[r²SCAN] RuSrS3 (space group Imma): average DOS within approximately ±0.2 eV of the Fermi level = 0.493 states/eV per atom, spin polarization ratio near the Fermi energy = -83.63 %, largest atomic spin magnetic moment = 1.068 Bohr magnetons
[PBE+D3(BJ)] silicon(IV) selenide (space group Ibam), lattice fixed to that of SiS2: average electron effective mass = 0.46 m₀